Simulation summary

Formula  Symmetry  Functional  Remark  E_mix (ref. LaTeF and YTeF, both R3̄m) [meV/atom]
YLa₃Te₄F₄  P2/m  r2SCAN  doubtful: the cell and its end members may not have kept one structure  44.57